DFT results

Crystal & System & Functional & Bader charge of the reacting W atom at the transition state [e] & Bader charge of the reacting C atom at the transition state [e] & Bader charge of the reacting S atom at the transition state [e] \\
\hline
bare W(110) & reaction Et2S → C2H5S* + C2H5* (Et2S = diethyl sulfide), 1.13 nm² cell & r²SCAN+rVV10 & 0.25 & -0.22 & -0.59 \\